DFT results

amorphous indium gallium oxide (1:5 In:Ga) with one O replaced by N | HSE (remark: a learned potential made the glass; not checked against measurements, and a related check on crystals missed; the sites that gave a value needn't be typical) | standard deviation over sites of the reaction energy for filling the O vacancy from ½N2 (charge +2 when empty, -1 when filled, Fermi level at the CBM) 1.14 eV
amorphous indium gallium oxide (1:1 In:Ga) with one O replaced by Cl | HSE06 (relaxed in HSE06) (remark: a learned potential made the glass; not checked against measurements) | standard deviation over sites of the reaction energy for filling the O vacancy from ½Cl2 (charge +2 when empty, +1 when filled, Fermi level at the CBM) 0.63 eV